Fe5Pb [P4/mmm, No. 123] was studied in PET-OMat-S (machine-learned potential), where its bulk modulus equals 102 GPa.